DFT results

According to r²SCAN+rVV10, the band of the O-H stretch of weakly hydrogen-bonded OH bonded to Si (the higher in wavenumber of 2 such; 2 modes per cell) at the reacting site before the step Ru(chd)(CO)3 → Ru(chd)(CO)2* + CO (chd = 1,3-cyclohexadiene) on α-cristobalite SiO2(101) with 4.9 single silanols per nm² (1.6 nm² cell) has a mean length of the stretching bonds of 0.964 Å, a Cartesian force constant between the bond's two atoms (along the bond) of 48.9 eV/Å² and a hydrogen-bond length from H to O of 2.55 Å.